Computed values

Within HSE06, the As-Sc pair (AsN–ScGa) in GaN (charge +2, spin 1, about Cs symmetry, nucleus: Sc with 4 N at 2.04 to 2.26 Å, 1 As at 2.52 Å and 3 Ga at 2.73 Å, part of the defect, 2.52 Å from the atom with the most spin) (remark: transition-metal guests' couplings missed their lab check) is found to have an isotropic ⁴⁵Sc hyperfine coupling constant A_iso of -11.8 MHz and an anisotropic hyperfine constant b of ⁴⁵Sc (A∥ = a + 2b) of -0.74 MHz.